* CdGeAs2 (Amm2): revPBE (remark: doubtful: it includes the strain energy of another functional's geometry) configurational energy (I-42d ordering taken as zero) 81.25 meV per atom
* CuAu-ordered copper gallium diselenide: PBE+rVV10L (remark: doubtful: it includes the strain energy of another functional's geometry) configurational energy (I-42d ordering taken as zero) 9.979 meV per atom
* lithium gallium selenide (Ama2): revPBE (remark: doubtful: it includes the strain energy of another functional's geometry) configurational energy (I-42d ordering taken as zero) 53.84 meV per atom
* silver gallium sulfide (P-4m2): LDA (remark: doubtful: it includes the strain energy of another functional's geometry) configurational energy (I-42d ordering taken as zero) 30.18 meV per atom